Computed values

Q: What does Boltzmann equation in PET-MAD, on a structure that the potential relaxed and DFT didn't, with Lu's mass set to 45 give for LuScP2O8 (P2/c, no. 13) (temperature: 300, mass of: Lu, mass: 45.0)?
A: The share of the lattice thermal conductivity that is tunnelling between modes at 300 K by the Boltzmann equation in a learned potential, with one element's mass changed is 6 %, the share of the heat-carrying phonons' scattering that is by four-phonon collisions at 300 K by the Boltzmann equation in a learned potential, with one element's mass changed is 5 % and the free path beyond which half of the heat is carried at 300 K by the Boltzmann equation in a learned potential, with one element's mass changed is 28.1 nm.

Task: estimate the r²SCAN+rVV10 result for RbIn2AsF6 (F-43m, no. 216).
Answer: volume 19 Å³ per atom

Task: estimate the r²SCAN+rVV10 result for BaUO4 (R-3m, no. 166).
Answer: net moment 0.0 μB per atom

Q: What does r²SCAN+rVV10 give for BaPdBi2 (Cmcm, no. 63)?
A: The width of the hyperbolic range of photon energy is 0.00 eV, the chroma C* is 6, the lightness L* is 73, the redness a* is 4, the yellowness b* is 4 and the least plasma energy over polarisations is 2.18 eV.

Task: estimate the DFT-PBEsol result for beta-B2O3 (Cmc21, no. 36).
Answer: electronic permittivity 3.04, lowest optical vibration at Γ 278 cm⁻¹, highest vibration at Γ, with the longitudinal shift 1513 cm⁻¹ and width of negative permittivity between 770 and 1250 cm⁻¹ 114 cm⁻¹

Q: What does r²SCAN+D4 give for HgICl (Cmcm, no. 63)?
A: The volume is 36 Å³ per atom.

Task: estimate the DFT-r2SCAN result for CuRuO2 (R-3m, no. 166) (remark: the magnetic order is undecided).
Answer: net moment 0.2 μB per atom

Q: What does Boltzmann equation in PET-OMat, on a structure that the potential relaxed and DFT didn't give for HfNiGe (F-43m, no. 216) (temperature: 300)?
A: The mean lattice thermal conductivity at 300 K by the Boltzmann equation in a learned potential is 17.15 W/(m K), the lattice thermal conductivity in its best direction at 300 K by the Boltzmann equation in a learned potential is 17.15 W/(m K), the lattice thermal conductivity in its worst direction at 300 K by the Boltzmann equation in a learned potential is 17.15 W/(m K), the ratio of the best direction's lattice thermal conductivity to the worst's at 300 K by the Boltzmann equation in a learned potential is 1.00, the mean lattice thermal conductivity with one isotope of each element at 300 K by the Boltzmann equation in a learned potential is 17.89 W/(m K) and the mean width of the phonons, as a share of their frequency, at 300 K by the Boltzmann equation in a learned potential is 0.6 %.

Q: What does DFT-r2SCAN give for La3Ge (Cmcm, no. 63)?
A: The volume is 33 Å³ per atom.

Task: estimate the r²SCAN with spin-orbit coupling, by independent particles and with the shift to HSE06's gap, where absorption reaches 1 per μm result for Cs2Ag3I7 (Pm, no. 6) (gap: HSE06, wavelength: 589, thickness: 500) (remark: by direct transitions alone, 0.17 eV above the indirect gap).
Answer: photon energy at which absorption reaches 1 per μm with spin-orbit coupling 1.49 eV

Q: What does time-dependent LDA give for Li4Ba2AlP (Pmm2, no. 25)?
A: The main peak of electron energy loss by TDDFT is 10.3 eV.

Task: estimate the DFT-HSE06 result for KMoO3F (P-6m2, no. 187).
Answer: energy of formation -2.1 eV per atom

Task: estimate the DFT-HSE06 result for Si2O(PO4)2 (P-1, no. 2).
Answer: calculated least direct gap 7.73 eV

Task: estimate the DFT-r2SCAN result for phenakite-type Be2GeO4.
Answer: energy of formation -2.5 eV per atom

Task: estimate the DFT-r2SCAN result for KZn(SO4)Cl (P21).
Answer: highest vibration at Γ, without the longitudinal shift 1248 cm⁻¹, frequency of the strongest infrared line 1026 cm⁻¹, share of the strongest infrared line in the strength of all 26 %, strength of the strongest infrared line 915 km/mol per formula unit and strength per volume of all the infrared lines 24.79 km/mol per Å³

Task: estimate the DFT-r2SCAN result for Li3Al2Nb3O12 (R-3).
Answer: net moment 0.0 μB per atom

Q: What does DFT-PBEsol give for BaTl2Sb (P4/mmm) (wavelength: 532, thickness: 10)?
A: The chroma C* is 1, the share of sunlight that a flat surface absorbs is 32 %, the transmittance of daylight through a film 10 nm thick is 25 %, the width of the hyperbolic range of photon energy is 0.00 eV and the contrast of the reflectance between polarisations at 532 nm is 2 points.

Task: estimate the DFT-r2SCAN result for K7Li4Ca4Au4 (I4/mmm).
Answer: density 2.78 g/cm³, energy above competing phases 43 meV/atom, cohesive energy 2.16 eV/atom and states at Fermi level 0.56 per eV per atom

Q: What does r²SCAN, of the electrons alone, at long wavelengths give for PbLuInS4 (Pnma, no. 62)?
A: The refractive index is 2.863 and the birefringence is 0.018.

Task: estimate the DFT-r2SCAN result for Li2CN2 (I4/mmm, no. 139).
Answer: bulk modulus 53 GPa

Task: estimate the rev-vdW-DF2 result for Bi2OS2 (P4/nmm).
Answer: volume 22 Å³ per atom

Q: What does r²SCAN+rVV10 give for Na2Ga2As2O7 (P-3, no. 147)?
A: The energy of formation is -1.8 eV per atom.

Q: What does DFT-PBEsol give for CaNbO3(OH) (P21, no. 4)?
A: The least principal strain coefficient in a field along the polar axis is -7.4 pC/N, the largest coupling of a shear thickness vibration is 68.8 %, the largest transverse coefficient e31,f of a clamped film is 5.76 C/m² and the largest harvesting figure e31,f²/ε is 70.3 GPa.

Task: estimate the DFT-HSE06 result for AgBi3O4I2 (Amm2, no. 38).
Answer: calculated least direct gap 2.73 eV and density 8.19 g/cm³

Q: What does phonons alone in r²SCAN, at 300 K give for SrAcPt2Sb2 (P-3m1, no. 164)?
A: The mean free path of electrons at 300 K in r2SCAN is 14.2 nm.

Q: What does an optimally tuned hybrid (PBE-based) give for Hg2SCN (C2/m)?
A: The tuned share of exact exchange at short range is 34.3 % and the spread of the Wannier function that it's tuned on is 3.33 Å².

Q: What does DFT-r2SCAN give for Cs2Ni3S4 (Fddd, no. 70)?
A: The net moment is 0.0 μB per atom.

Q: What does r²SCAN+U give for LaNiF7 (P312)?
A: The volume is 16 Å³ per atom.

Q: What does DFT-r2SCAN give for Li3Tl (Fm-3m, no. 225)?
A: The highest zone-centre line's slope with pressure is 14.93 cm⁻¹ per GPa, the highest zone-centre line's Grüneisen parameter is 1.07, the highest Raman-active line's slope with pressure is 16.40 cm⁻¹ per GPa, the least Grüneisen parameter of a zone-centre line above 50 cm⁻¹ is 1.07 and the bulk modulus under hydrostatic pressure is 25 GPa.

Task: estimate the DD-r²SCANH with spin-orbit coupling result for TcSeS (F-43m, no. 216).
Answer: calculated band gap 0.4 eV

Task: estimate the DFT-r2SCAN result for NaSrAlH6 (P3m1, no. 156).
Answer: net moment 0.0 μB per atom

Task: estimate the DFT-r2SCAN result for AgWSbO6 (Ima2).
Answer: net moment 0.0 μB per atom